First-principles data

Calculations on B2 YIn with DFT-r2SCAN yield an ε2 at 3 eV excluding the intraband (Drude) term of 11 and an ε2 at 5 eV excluding the intraband (Drude) term of 5.6. With DFT-r2SCAN, we obtain for orthorhombic ZrNb2C3 (Immm, no. 71) an ε2 at 0.5 eV excluding the intraband (Drude) term of 42, an ε2 at 0.75 eV excluding the intraband (Drude) term of 25, an ε2 at 1 eV excluding the intraband (Drude) term of 14, an ε2 at 1.25 eV excluding the intraband (Drude) term of 11, an ε2 at 1.5 eV excluding the intraband (Drude) term of 9.2 and an ε2 at 2 eV excluding the intraband (Drude) term of 7.2. With DFT-r2SCAN, we obtain for trigonal Co2PtSb6 (P-31m, no. 162) an ε2 at 0.5 eV excluding the intraband (Drude) term of 39, an ε2 at 0.75 eV excluding the intraband (Drude) term of 18, an ε2 at 1 eV excluding the intraband (Drude) term of 16, an ε2 at 1.25 eV excluding the intraband (Drude) term of 16, an ε2 at 1.5 eV excluding the intraband (Drude) term of 23 and an ε2 at 2 eV excluding the intraband (Drude) term of 34. Calculations on Y5IrAu2 (Pbam) with DFT-r2SCAN yield an ε2 at 0.5 eV excluding the intraband (Drude) term of 75, an ε2 at 0.75 eV excluding the intraband (Drude) term of 46, an ε2 at 1 eV excluding the intraband (Drude) term of 31, an ε2 at 1.25 eV excluding the intraband (Drude) term of 23, an ε2 at 1.5 eV excluding the intraband (Drude) term of 20 and an ε2 at 2 eV excluding the intraband (Drude) term of 15. Calculations on monoclinic Ti4AgSi4 (C2/m, no. 12) with DFT-r2SCAN yield an ε2 at 0.5 eV excluding the intraband (Drude) term of 44, an ε2 at 0.75 eV excluding the intraband (Drude) term of 48, an ε2 at 1 eV excluding the intraband (Drude) term of 39, an ε2 at 1.25 eV excluding the intraband (Drude) term of 30, an ε2 at 1.5 eV excluding the intraband (Drude) term of 24 and an ε2 at 2 eV excluding the intraband (Drude) term of 19. Calculations on cubic Sc6Ga2ON (Fm-3m, no. 225) with DFT-r2SCAN yield an ε2 at 0.5 eV excluding the intraband (Drude) term of 3.3, an ε2 at 0.75 eV excluding the intraband (Drude) term of 1.7, an ε2 at 1 eV excluding the intraband (Drude) term of 9.2, an ε2 at 1.25 eV excluding the intraband (Drude) term of 13, an ε2 at 1.5 eV excluding the intraband (Drude) term of 15 and an ε2 at 2 eV excluding the intraband (Drude) term of 19. With DFT-r2SCAN, we obtain for Yb3Ga8 (Immm) an ε2 at 3 eV excluding the intraband (Drude) term of 18 and an ε2 at 5 eV excluding the intraband (Drude) term of 7.3. Calculations on tetragonal LaYAu2 (P4/mmm, no. 123) with DFT-r2SCAN yield an ε2 at 0.5 eV excluding the intraband (Drude) term of 41, an ε2 at 0.75 eV excluding the intraband (Drude) term of 36, an ε2 at 1 eV excluding the intraband (Drude) term of 29, an ε2 at 1.25 eV excluding the intraband (Drude) term of 21, an ε2 at 1.5 eV excluding the intraband (Drude) term of 13 and an ε2 at 2 eV excluding the intraband (Drude) term of 13. Calculations on VFeAl (I4mm) with DFT-r2SCAN yield an ε2 at 3 eV excluding the intraband (Drude) term of 19 and an ε2 at 5 eV excluding the intraband (Drude) term of 7.3. With DFT-r2SCAN, we obtain for orthorhombic ScRu2Al (Imm2, no. 44) an ε2 at 0.5 eV excluding the intraband (Drude) term of 15, an ε2 at 0.75 eV excluding the intraband (Drude) term of 27, an ε2 at 1 eV excluding the intraband (Drude) term of 40, an ε2 at 1.25 eV excluding the intraband (Drude) term of 42, an ε2 at 1.5 eV excluding the intraband (Drude) term of 33 and an ε2 at 2 eV excluding the intraband (Drude) term of 23. With DFT-r2SCAN, we obtain for hexagonal BaCaGa2Si2 (P63/mmc, no. 194) an ε2 at 3 eV excluding the intraband (Drude) term of 14 and an ε2 at 5 eV excluding the intraband (Drude) term of 7.1. Calculations on Th3Al2C2 (I4/mmm) with DFT-r2SCAN yield an ε2 at 0.5 eV excluding the intraband (Drude) term of 23, an ε2 at 0.75 eV excluding the intraband (Drude) term of 29, an ε2 at 1 eV excluding the intraband (Drude) term of 31, an ε2 at 1.25 eV excluding the intraband (Drude) term of 27, an ε2 at 1.5 eV excluding the intraband (Drude) term of 32 and an ε2 at 2 eV excluding the intraband (Drude) term of 23. With DFT-r2SCAN, we obtain for BaPd2Sb2 (P4/nmm) an ε2 at 3 eV excluding the intraband (Drude) term of 8.4 and an ε2 at 5 eV excluding the intraband (Drude) term of 7.8. Calculations on orthorhombic SrPdCuAl5 (Imm2, no. 44) with DFT-r2SCAN yield an ε2 at 0.5 eV excluding the intraband (Drude) term of 26, an ε2 at 0.75 eV excluding the intraband (Drude) term of 39, an ε2 at 1 eV excluding the intraband (Drude) term of 25, an ε2 at 1.25 eV excluding the intraband (Drude) term of 27, an ε2 at 1.5 eV excluding the intraband (Drude) term of 21 and an ε2 at 2 eV excluding the intraband (Drude) term of 24. With DFT-r2SCAN, we obtain for orthorhombic Sr2Rh4Sb3 (Cmce, no. 64) an ε2 at 0.5 eV excluding the intraband (Drude) term of 72, an ε2 at 0.75 eV excluding the intraband (Drude) term of 46, an ε2 at 1 eV excluding the intraband (Drude) term of 35, an ε2 at 1.25 eV excluding the intraband (Drude) term of 23, an ε2 at 1.5 eV excluding the intraband (Drude) term of 18 and an ε2 at 2 eV excluding the intraband (Drude) term of 15. Calculations on monoclinic La4BiAs2Se (P2/m, no. 10) with r2SCAN+rVV10 yield an ε2 at 0.5 eV excluding the intraband (Drude) term of 1.7, an ε2 at 0.75 eV excluding the intraband (Drude) term of 0.74, an ε2 at 1 eV excluding the intraband (Drude) term of 0.89, an ε2 at 1.25 eV excluding the intraband (Drude) term of 1.8, an ε2 at 1.5 eV excluding the intraband (Drude) term of 3.7 and an ε2 at 2 eV excluding the intraband (Drude) term of 6.6. With DFT-r2SCAN, we obtain for tetragonal Ni4PdAlAs (P4/mmm, no. 123) an ε2 at 3 eV excluding the intraband (Drude) term of 12 and an ε2 at 5 eV excluding the intraband (Drude) term of 5.9. Calculations on tetragonal Ca2Rh4ZnSb3 (P-4m2, no. 115) with DFT-r2SCAN yield an ε2 at 0.5 eV excluding the intraband (Drude) term of 56, an ε2 at 0.75 eV excluding the intraband (Drude) term of 36, an ε2 at 1 eV excluding the intraband (Drude) term of 35, an ε2 at 1.25 eV excluding the intraband (Drude) term of 27, an ε2 at 1.5 eV excluding the intraband (Drude) term of 20 and an ε2 at 2 eV excluding the intraband (Drude) term of 14. Calculations on TiNi9Ga2 (P4/mmm) with DFT-r2SCAN yield an ε2 at 3 eV excluding the intraband (Drude) term of 14 and an ε2 at 5 eV excluding the intraband (Drude) term of 7.2. Calculations on Cu2PdSiS4 (I-42m) with DFT-r2SCAN yield an ε2 at 3 eV excluding the intraband (Drude) term of 0.30 and an ε2 at 5 eV excluding the intraband (Drude) term of 9.2. Calculations on hexagonal Ti3FeCu2Al3 (P-62m, no. 189) with DFT-r2SCAN yield an ε2 at 3 eV excluding the intraband (Drude) term of 14 and an ε2 at 5 eV excluding the intraband (Drude) term of 11. With DFT-r2SCAN, we obtain for hexagonal NdPdTl (P-62m, no. 189) an ε2 at 3 eV excluding the intraband (Drude) term of 17 and an ε2 at 5 eV excluding the intraband (Drude) term of 6.6. Calculations on monoclinic Sr2Ru2Ge2N (C2/m, no. 12) with DFT-r2SCAN yield an ε2 at 3 eV excluding the intraband (Drude) term of 10 and an ε2 at 5 eV excluding the intraband (Drude) term of 4.9. Calculations on tetragonal Cr2Ni9Zn (P4/mmm, no. 123) with DFT-r2SCAN yield an ε2 at 3 eV excluding the intraband (Drude) term of 16 and an ε2 at 5 eV excluding the intraband (Drude) term of 5.8. Calculations on tetragonal Ba2Au3AlGe4 (P-4m2, no. 115) with DFT-r2SCAN yield an ε2 at 0.5 eV excluding the intraband (Drude) term of 67, an ε2 at 0.75 eV excluding the intraband (Drude) term of 34, an ε2 at 1 eV excluding the intraband (Drude) term of 23, an ε2 at 1.25 eV excluding the intraband (Drude) term of 15, an ε2 at 1.5 eV excluding the intraband (Drude) term of 13 and an ε2 at 2 eV excluding the intraband (Drude) term of 16. With r2SCAN+rVV10, we obtain for monoclinic Tl5SbSe6 (C2/m, no. 12) an ε2 at 3 eV excluding the intraband (Drude) term of 16 and an ε2 at 5 eV excluding the intraband (Drude) term of 6.1. Calculations on tetragonal Cr2Pt8P (P4/mmm, no. 123) with DFT-r2SCAN yield an ε2 at 0.5 eV excluding the intraband (Drude) term of 81, an ε2 at 0.75 eV excluding the intraband (Drude) term of 56, an ε2 at 1 eV excluding the intraband (Drude) term of 41, an ε2 at 1.25 eV excluding the intraband (Drude) term of 30, an ε2 at 1.5 eV excluding the intraband (Drude) term of 32 and an ε2 at 2 eV excluding the intraband (Drude) term of 29. Calculations on monoclinic Ti2TeS2 (P21/m, no. 11) with DFT-r2SCAN yield an ε2 at 3 eV excluding the intraband (Drude) term of 10 and an ε2 at 5 eV excluding the intraband (Drude) term of 7.8. With DFT-r2SCAN, we obtain for tetragonal Mg3Cu5 (P4/mmm, no. 123) an ε2 at 0.5 eV excluding the intraband (Drude) term of 60, an ε2 at 0.75 eV excluding the intraband (Drude) term of 26, an ε2 at 1 eV excluding the intraband (Drude) term of 13, an ε2 at 1.25 eV excluding the intraband (Drude) term of 7.3, an ε2 at 1.5 eV excluding the intraband (Drude) term of 4.9 and an ε2 at 2 eV excluding the intraband (Drude) term of 5.7. With DFT-r2SCAN, we obtain for Y2ZnGa2 (P4/mbm) an ε2 at 3 eV excluding the intraband (Drude) term of 11 and an ε2 at 5 eV excluding the intraband (Drude) term of 8.5. Calculations on tetragonal CaPt4Si2 (P42/mnm, no. 136) with DFT-r2SCAN yield an ε2 at 3 eV excluding the intraband (Drude) term of 11 and an ε2 at 5 eV excluding the intraband (Drude) term of 6.3. With DFT-r2SCAN, we obtain for tetragonal Zr2CuIn (P4/mmm, no. 123) an ε2 at 3 eV excluding the intraband (Drude) term of 13 and an ε2 at 5 eV excluding the intraband (Drude) term of 11.